| formula | symmetry | functional | remark | E_f [eV per atom] | experiment |
|---|---|---|---|---|---|
| hexagonal TaCr2 | P6_3/mmc | r2SCAN | - | 0.07 | TaCr2 (phase not stated): formation enthalpy = -27 kJ/mol, or -0.0933 eV/atom |
| orthorhombic Ru3Fe2AlO9 | Cmmm | PBEsol | not the ground state; doubtful | -0.61 | - |
| orthorhombic ordered Hf0.5Ti0.5Si2 | F222 | optB86b-vdW | - | -0.52 | - |
| cubic HfO2 | Fm-3m | PBEsol | - | -3.62 | HfO2 (phase not stated): formation enthalpy = -1140 kJ/mol (298 K) |
| orthorhombic WIr3O8 | Cmmm | PBEsol | doubtful: it includes the strain energy of another functional's geometry | -1.15 | - |
| orthorhombic AlB3N2As2 | Imm2 | PBE+D3(BJ) | - | 0.02 | - |
| trigonal BiScO3 | P3m1 | PBE | doubtful: it includes the strain energy of another functional's geometry | -2.22 | - |
| LiMg7 | P-6m2 | MACE-MPA-0 (machine-learned potential) | - | -0.01 | - |
| zinc-blende CdO | - | MACE-MPA-0 (machine-learned potential) | - | -1.13 | CdO (monteponite, Fm-3m): formation enthalpy = -258.2 kJ/mol |
| cubic LaOs4Bi12 | Im-3 | LAK | doubtful: it includes the strain energy of another functional's geometry | 0.24 | - |
| trigonal Hf3Ta3Al6C10 | P-3m1 | PBE | doubtful: it includes the strain energy of another functional's geometry | -0.48 | - |
| tetragonal FeGa2Te4 | P-42m | PBEsol | not the ground state | -0.11 | - |
| rhombohedral KLiTaNbS6 | R3 | PBEsol | - | -0.96 | - |
| tetragonal BaIn4Sn3 | P4/mmm | LDA | - | -0.21 | - |
| trigonal TiWC | P3m1 | r2SCAN | - | -0.55 | - |
| orthorhombic TiGeO4 | Cmmm | PBE | - | -2.30 | - |
| orthorhombic NiCoB2 | Pmn2_1 | WC | doubtful: it includes the strain energy of another functional's geometry | -0.35 | - |
| ScInAl2N4 | P2/m | PET-OMat-S (machine-learned potential) | - | -0.94 | - |
| cubic CoAg | Pm-3m | r2SCAN | - | 0.59 | - |
| Zr2AlN MAX phase | - | PBE | doubtful: it includes the strain energy of another functional's geometry | -1.12 | - |
| trigonal Mg4SSe2Te | P3m1 | PET-MAD-S 1.6 (machine-learned potential) | - | -1.40 | - |
| tetragonal TlYTe2 | I4/mcm | LDA | - | -0.80 | - |
| VSnS3Se | P3m1 | LDA | doubtful: it includes the strain energy of another functional's geometry | -0.61 | - |
| hexagonal AuInO2 | P6_3/mmc | PBEsol | - | -1.04 | - |